First-principles data

beta-SnSe (Cmcm) (-3% biaxial strain in the (001) plane) was studied in r2SCAN+rVV10 (remark: doubtful: the gap is so narrow that the bands may be inverted), where its conduction-band effective mass equals 0.17 mₑ.